Task: estimate the DFT-r2SCAN result for YMgIn in P6_3/mmc, hexagonal.
Answer: unscreened Drude plasma frequency ħω_p 3.06 eV, lowest principal unscreened plasma frequency 2.75 eV, energy of the lowest plasmon mode 12.45 eV, solar-weighted absorptance of an optically thick sample 43 %, visible light transmittance of a 10 nm film 17 % and hyperbolic bandwidth 0.00 eV

Task: estimate the DFT-r2SCAN result for Pt5AuSi in P4/mmm.
Answer: unscreened Drude plasma frequency ħω_p 6.53 eV, lowest principal unscreened plasma frequency 5.53 eV, energy of the lowest plasmon mode 21.08 eV, localised surface plasmon Q factor (−ε_1/ε_2) for 633 nm light 0.49, solar-weighted absorptance of an optically thick sample 31 % and visible light transmittance of a 10 nm film 24 %

Task: estimate the DFT-r2SCAN result for Ca2CuZn7 in P-4m2, tetragonal.
Answer: unscreened Drude plasma frequency ħω_p 6.75 eV, lowest principal unscreened plasma frequency 5.71 eV, energy of the lowest plasmon mode 11.11 eV, localised surface plasmon Q factor (−ε_1/ε_2) for 633 nm light 2.2, solar-weighted absorptance of an optically thick sample 19 % and visible light transmittance of a 10 nm film 38 %

Task: estimate the DFT-r2SCAN result for YRhAu2 in I4/mmm, tetragonal.
Answer: unscreened Drude plasma frequency ħω_p 3.69 eV, lowest principal unscreened plasma frequency 3.35 eV, energy of the lowest plasmon mode 7.53 eV, solar-weighted absorptance of an optically thick sample 45 %, visible light transmittance of a 10 nm film 20 % and hyperbolic bandwidth 0.00 eV